Within G₀W₀@r2SCAN (with r2SCAN's spin-orbit coupling added), tetragonal Ag₂BeSiTe₄ (space group #82) is found to have a calculated min. direct gap (G0W0, incl. SOC) of 1.87 eV and a calculated minimum direct gap minus fundamental gap from G0W0 with spin-orbit coupling of 0.13 eV.